First-principles data

PBEsol on HSE06 geometries predicts that a complex of an yttrium atom occupying a hafnium lattice site and a tin atom occupying a hafnium lattice site (YHf–SnHf) in baddeleyite-type HfO2 (charge +1, spin 1, about C1 symmetry, nucleus: Hf with 7 O at 2.01 to 2.34 Å, 3.8 Å from the atom with the most spin) has a local spin population from Voronoi analysis of -0.012 electrons.

DFT-HSE06 predicts that S on C's site next to a vacancy of Si in 4H-SiC (space group P63mc) (4H polytype, charge 0, spin 1, on the hexagonal site of C and the hexagonal site of Si, about Cs symmetry, nucleus: Si with 4 C at 1.83 to 1.91 Å, 1.83 Å from the atom with the most spin, mean of 2 alike, the higher in isotropic coupling's size of 2 such) has a local spin population from Voronoi analysis of 0.010 electrons, an integrated s spin density inside the atomic PAW sphere of -0.003 electrons, a net p-electron spin within the atom's projector augmented-wave sphere of -0.005 electrons and a N_d↑ − N_d↓ in the atom's PAW sphere of 0.011 electrons.